{"compound": "Ga on As's site near the interface of Al2O3 on In0.5Ga0.5As(110)", "system": "5.1 Å into the In0.5Ga0.5As from interface 1, the upper (110) face of In0.5Ga0.5As against Al2O3, at a site bonded to 2 Ga + 2 In", "method": "TASK", "remark": "one site in one model; one charge is only metastable; the same calculation in HSE06 missed its lab check", "thermodynamic charge-state transition energy (+2/+1) from the valence band top of In0.5Ga0.5As [eV]": -0.51, "thermodynamic charge-state transition energy (+1/0) from the valence band top of In0.5Ga0.5As [eV]": -0.24}